formula & symmetry & method & remark & energy difference ΔE with respect to the P$\bar{6}$2m ordered configuration [meV per atom] \\
\hline
CrWN2 & P-6m2 & MACE-MPA-0 (machine-learned potential) & - & 30.73 \\
Ca$_3$Ag$_3$As$_2$P & P$\bar{6}$2c & AM05 & doubtful: it includes the strain energy of another functional's geometry & -2.686 \\
ordered Ta$_{0.5}$Nb$_{0.5}$N & P$\bar{6}$m2 & DFT-LDA & doubtful: it includes the strain energy of another functional's geometry & -0.495 \\